one F atom replacing one O atom in amorphous Ga-Zn oxide (Ga:Zn atomic ratio 5:1) was studied in HSE06 (relaxed in HSE06) (remark: a learned potential made the glass; not checked against measurements), where its standard deviation over sites of the Fermi level, counted upwards from the conduction band minimum, at which the ion takes two electrons and parts into a neutral O vacancy and a distant ion (charge +1) equals 0.31 eV.
Within DD-PBE0, one Cl atom replacing one O atom in amorphous In-Ga-Zn oxide (In:Ga:Zn atomic ratio 4:2:3) (remark: a learned potential made the glass; not checked against measurements; some of the neutral vacancies are shallow in r2SCAN, and may ionise in a larger cell) is found to have a standard deviation over sites of the Fermi level, counted upwards from the conduction band minimum, at which the ion takes two electrons and parts into a neutral O vacancy and a distant ion (charge +1) of 0.16 eV.